{"compound": "copper manganese antimonide", "space_group": "F-43m", "method": "r2SCAN", "density of states at the Fermi level with spin-orbit coupling [per eV per atom]": 0.09}
{"compound": "Bi4CuTe7", "space_group": "P-3m1", "method": "r2SCAN+rVV10", "density of states at the Fermi level with spin-orbit coupling [per eV per atom]": 0.59}
{"compound": "V2FeNiIr2Al2", "space_group": "P-4m2", "method": "r2SCAN", "density of states at the Fermi level with spin-orbit coupling [per eV per atom]": 0.70, "binding energy per atom relative to free atoms (SOC included) [eV/atom]": 5.38}
{"compound": "V2Pt9Al", "space_group": "P4/mmm", "method": "r2SCAN", "density of states at the Fermi level with spin-orbit coupling [per eV per atom]": 0.61, "binding energy per atom relative to free atoms (SOC included) [eV/atom]": 5.51}